First-principles data

When Ni2Pd3Pt3 (No. 71) is calculated with DFT (r2SCAN), the electric field gradient Vzz at Ni is 1.90 ×10²¹ V/m², the quadrupole asymmetry parameter for nickel is 0.29, the size of the Ni NMR quadrupolar coupling CQ is 7.46 MHz and the highest NQR transition frequency for Ni is 3.78 MHz.

We ran DFT (r2SCAN) on SrPtO3 (No. 62) and found that its electric field gradient Vzz at Sr is -5.00 ×10²¹ V/m², its quadrupole asymmetry parameter for strontium is 0.77, its size of the Sr NMR quadrupolar coupling CQ is 36.9 MHz and its highest NQR transition frequency for Sr is 5.85 MHz.